DFT results

In experiments on bulk RuTe2 (phase not stated), the band gap is 0.25 eV. According to r2SCAN, the (010) face of marcasite-type ruthenium ditelluride (16.0 Å film) (remark: doubtful: so small a gap may close between the k-points) has a theoretical E<sub>g</sub> of 0.08 eV. According to PBE+D3, a neutral Hg monovacancy in MgHg<sub>2</sub>N<sub>2</sub> (P-3m1) (35-atom cell, from the pure elements) (remark: doubtful: it includes the strain energy of another functional's geometry) has an energy of formation of 0.87 eV. According to r2SCAN, the (001) face of NbPSe (Immm) (18.6 Å film) has an E<sub>surf</sub> of 1.08 J/m2. According to r2SCAN, a neutral H interstitial in Mg4SnSi3N8 (P-4) (32-atom cell) has a total spin moment m<sub>s</sub> of the cell of 1 μ_B and a maximum local spin moment of 0.252 μ_B. Experimentally, SiO2 (amorphous) has an ionisation energy of 9.4 eV. At the rSCAN level, the (0001) face of quartz (silicon dioxide) (P3<sub>2</sub>21) (7.3 Å film) shows an ionisation energy of 8.90 eV. At the PBEsol level, the neutral Ta self-interstitial in TaNbC (P3m1) (27-atom cell) shows a density of states within about 0.4 eV of the Fermi energy of 0.393 states/eV per atom. According to PBE, a (001) thin film of Ta<sub>3</sub>GeSi<sub>5</sub> (about 13 Å thick ({0001} on the underlying hexagonal axes), with Sn for the outermost Si) has a vacuum work function of 4.16 eV. As measured, SnO2 (P42/mnm) has a band gap of 3.5 eV (approximate). According to HSE06@PBE, rutile SnO2 (P42/mnm) has a theoretical E<sub>g</sub> of 2.39 eV. According to PBE, the (010) surface of InAl5 (C2/m) (13.6 Å film) has a ⟨d<sub>NN</sub>⟩ of 2.873 Å, a separation of the film's two opposite outermost atomic planes of 11.79 Å and a minimum interatomic distance of 2.850 Å. At the PBE level, a 2D sheet of Al<sub>5</sub>Ga<sub>3</sub>Te<sub>4</sub>Se<sub>4</sub> (remark: doubtful) shows an electron affinity (EA) of 3.81 eV. At the PBE level, the (110) face of boron nitride (BN) (F-43m) (9.0 Å film) shows a ⟨d<sub>NN</sub>⟩ of 1.526 Å, a separation of the film's two opposite outermost atomic planes of 7.688 Å and a minimum interatomic distance of 1.459 Å. At the PBEsol level, C substituting for N in Ti2AlN (P63/mmc) (1 in 8) shows a density of states within about 0.4 eV of the Fermi energy of 0.439 states/eV per atom. According to r2SCAN, a 2D sheet of arsenic (As) (Cmce) (2 layers) has an ionisation energy of 4.27 eV. According to PBEsol+D3(BJ), a neutral Cd-on-Se antisite (site 1 of 2) in Cd<sub>5</sub>S<sub>3</sub>Se<sub>2</sub> (Cm) (30-atom cell) (remark: doubtful) has a total spin moment m<sub>s</sub> of the cell of 0.000 μ_B. According to PBE, a (110) film of CoTi (about 12 Å thick, with Pt for the outermost Ti) has a magnetic moment per atom of 0.19 Bohr magnetons per atom. According to GFN1-xTB (tight binding), InGa<sub>2</sub>Al<sub>3</sub>P<sub>6</sub> (Cm) has a G<sub>Hill</sub> of 35.70 GPa, a Young's modulus E in the Hill approximation of 91.62 GPa, an ω<sub>max</sub>(Γ) of the simulation cell of 383.9 cm⁻¹, a formation energy referenced to the R3m phases of GaAlP<sub>2</sub> and InAlP<sub>2</sub> of -38.85 meV per atom, a Poisson's ratio (Voigt–Reuss–Hill average) of 0.283 and an empirically estimated Vickers hardness of 5.390 GPa. According to RPBE, Mn<sub>3</sub>Sn (P6<sub>3</sub>/mmc) has a magnetic moment per atom of 1.29 Bohr magnetons per atom. At the optB88-vdW level, MgHg3Ge2Se8 (C2) shows an electron effective mass of 0.06 m0. At the RPBE level, a neutral Bi vacancy in Li2NbBiO6 (R3) (40-atom cell) shows a total spin moment m<sub>s</sub> of the cell of 5 μ_B and a maximum local spin moment of 0.498 μ_B. At the HSE06@PBE level, LaYNb<sub>2</sub>O<sub>8</sub> (C2) shows a theoretical E<sub>g</sub> of 5.54 eV. According to PBE, the (010) face of In<sub>4</sub>GaPAs<sub>4</sub> (Imm2) (8.4 Å film) has an electron affinity (EA) of 3.96 eV. At the PBEsol+D3 level, Ga<sub>4</sub>As<sub>3</sub>P (P-43m) shows a volume of 22.0 Å3/atom. At the MACE-MPA-0 (machine-learned potential) level, CdPdO<sub>2</sub> (Pmna) (remark: without LO-TO splitting) shows an ω<sub>max</sub>(Γ) of 540 cm⁻¹. At the PBE level, a neutral Si-on-Ge antisite in Ge3Si3N8 (R-3m) (28-atom cell, from the pure elements) (remark: doubtful: it includes the strain energy of another functional's geometry) shows an energy of formation of -2.72 eV. According to PBE, the (110) face of LiGe (I4<sub>1</sub>/a) (3.5 Å film) has an E<sub>surf</sub> of 0.53 J/m2. According to BLYP, Cd2TiSnO6 (R3) has a bulk modulus of 130 GPa. At the PBE level, an In-on-Mg substitution in wurtzite magnesium telluride (P6<sub>3</sub>mc) (1 in 18) (remark: doubtful) shows a total spin moment m<sub>s</sub> of the cell of 0.499 μ_B and a maximum local spin moment of 0.110 μ_B. According to LDA, Cd1 I4 Pb1 (P2/m, No. 10) has an electron effective mass of 0.56 m0. At the PBEsol level, a (001) film of Mg2Zn (about 14 Å thick) shows a density of states within about 0.2 eV of the Fermi energy of 0.362 states/eV per atom. At the LDA level, a neutral Ga monovacancy (next to 1 Ga and 3 Se) in a sheet of Ga<sub>2</sub>TeSe (36-atom cell) (remark: doubtful) shows a vacuum work function of 5.42 eV. According to PBE, the (001) face of GeTi<sub>2</sub>O<sub>6</sub> (C2) (11.9 Å film) has a theoretical E<sub>g</sub> of 3.37 eV. At the PBEsol level, the (110) face of TaVRu<sub>2</sub> (P4/mmm) (6.2 Å film) shows an E<sub>surf</sub> of 2.91 J/m2.